Computed values

We ran HSE on tetragonal MgScZr2 in P4mm and found that its calculated electronic band gap is 0.0 eV. We ran HSE on orthorhombic BaCaCdSb2 in Cmc21 and found that its calculated electronic band gap is 0.8 eV. We ran r2SCAN+SOC on the (001) surface of BiGaO3 in Pcca (14.9 Å film) and found that its calculated electronic band gap is 2.1 eV. When monoclinic CeY3S6 in P21/m is calculated with HSE (remark: doubtful), the calculated electronic band gap is 1.6 eV. When Pb2GeBr6 in C2/m is calculated with HSE, the calculated electronic band gap is 2.8 eV. We ran HSE on orthorhombic LaRhSn2(001) in Cmcm (slab thickness = 9.2 Å) and found that its calculated electronic band gap is 0.0 eV. When rhombohedral Hf3ZrN3 in R3m is calculated with HSE12s, the calculated electronic band gap is 0.0 eV. When a (001) slab of Ti4Nb2Mo (~12 Å thick ({11-20} of the parent hexagonal lattice), outermost Nb replaced by Ta) is calculated with LDA, the calculated electronic band gap is 0.0 eV. We ran optB88-vdW on the (100) surface of SrCa2Cu9 in C2/m (12.6 Å film) and found that its calculated electronic band gap is 0.0 eV. We ran HSE on the (100) surface of Li2Ta3N5 in C2/m (9.7 Å film) and found that its calculated electronic band gap is 0.0 eV. We ran HSE on rhombohedral Pd4Ag(10-11) in R-3m (slab thickness = 4.8 Å) and found that its calculated electronic band gap is 0.0 eV. When monoclinic Si3Ge2C3 in C2 is calculated with LC-ωPBE, the calculated electronic band gap is 5.5 eV. We ran HSE06+D3(BJ) on triclinic NbMoS3Se in P1 and found that its calculated electronic band gap is 0.0 eV. We ran GGA-PBEsol on cubic Al5S8(001) in F-43m (slab thickness = 9.8 Å) and found that its calculated electronic band gap is 0.0 eV. We ran PBEsol+DMFT on the (0001) face of hexagonal elemental manganese (Mn) in P63/mmc (slab thickness = 15.9 Å) and found that its calculated electronic band gap is 0.0 eV. In the lab, bulk Mn (phase not stated) shows a band gap of 0 eV (a metal, no gap). When rhombohedral Sc4Ru2ZnGa(11-20) in R-3m (slab thickness = 11.4 Å) is calculated with SOGGA, the calculated electronic band gap is 0.0 eV. When MgHgZn2Te3Se in Cm is calculated with GGA-PBEsol, the calculated electronic band gap is 0.8 eV. When orthorhombic Zr2CrN3(010) in Immm (slab thickness = 6.7 Å) is calculated with GGA-PBEsol, the calculated electronic band gap is 0.0 eV. When orthorhombic Ag4CuIn(010) in Amm2 (slab thickness = 5.9 Å) is calculated with r²SCAN, the calculated electronic band gap is 0.0 eV. We ran HSE on tetragonal RuPt5(101) in P4/mmm (slab thickness = 8.0 Å) and found that its calculated electronic band gap is 0.0 eV. We ran r2SCAN+SOC on tetragonal ordered Mg0.4Hg0.2Zn0.4Se in I-4m2 and found that its calculated electronic band gap is 1.3 eV. We ran HSE on a (101) slab of NbIr (thickness t ≈ 9 Å) and found that its calculated electronic band gap is 0.0 eV. We ran HISS on the (100) surface of Cs2SbOF5 in I4mm (6.3 Å film) and found that its calculated electronic band gap is 6.2 eV. We ran HSE on the (0001) surface of AuAl in P63/mcm (7.1 Å film) and found that its calculated electronic band gap is 0.0 eV. Experimentally, bulk AuAl (phase not stated) has a band gap of 0 eV (metallic, no gap).